Calculated properties

- TiIr (space group Cmcm), (010) surface, 12.2 Å film: PBEsol N(E) within ~0.4 eV of E$_F$ 0.993 states/eV per atom